First-principles data

1. C4H8Cl2GeO2 (space group #15): r²SCAN+rVV10 and r²SCAN Fröhlich α (electrons) 4.46, stabilisation energy of the electron polaron 125 meV, dimensionless Fröhlich hole–phonon coupling constant 5.54, effective LO phonon energy ħω_LO 26 meV
2. B20 OsSi: DFT-r2SCAN Fröhlich α (electrons) 0.411, stabilisation energy of the electron polaron 21 meV, electron-polaron mass m_pol 1.9 m0, dimensionless Fröhlich hole–phonon coupling constant 0.289, polaronic binding energy of a hole 15 meV, polaron effective mass m_p* (holes) 1.0 m0